First-principles data

At the r2SCAN+rVV10 level, a C atom (bonded to 3 H and C; one of 3 alike) of intact adsorbed tBuOH on amorphous HfO2 with 6.7 OH per nm² (coverage 0.84 per nm²) (remark: one small patch, and a learned potential made the glass) shows a min. C-H bond distance of 1.09 Å, a longest C–H bond length of 1.10 Å, a length of the C–C bond of 1.52 Å and a height along the surface normal, measured from the adsorbate-free slab's topmost heavy atom of -0.5 Å.